DFT results

Within RPBE on r2SCAN geometries, Bi(i) diffusion in tungsten mononitride (space group Pm-3m) (remark: not checked against measurements) is found to have a ΔE (true interstitial − most stable form, on a host atom's site) of 2.09 eV.
W(i) diffusion in titanium monosilicide (space group Pnma) (b < c < a) was studied in RPBE on r2SCAN geometries (remark: not checked against measurements), where its ΔE (true interstitial − most stable form, on a host atom's site) equals 0.78 eV.